Q: What does r2SCAN give for Sc$_{2}$InP$_{3}$ (scandium indium phosphide) (#187)?
A: The volume is 20 Å³ per atom.